compound & theory & remark & segregation energy from the Au lattice interior, most stable bulk site as reference (negative = stable segregation) [eV] \\
\hline
Pd GB diffusion in fcc Au (along the Σ7 (321)[$\bar{1}$11] symmetric tilt GB) & DFT (r2SCAN) & this method missed its lab check & 0.05 \\